{"formula": "bare AlN(10-10)", "case": "surface Al atom (bonded to 3 N, and to C of the adsorbate; 0.1 Å above the adsorbate-free surface's top heavy atom) beside reacted CF2 (split into CF (on Al and N) and F (on Al)), coverage 1.08 per nm²", "xc": "r2SCAN+rVV10", "remark": "other products may be lower", "d_min(Al–N) [Å]": 1.85, "length of the longest aluminum–nitrogen bond [Å]": 1.95, "Al(surface)-C(adsorbate) bond distance [Å]": 2.02}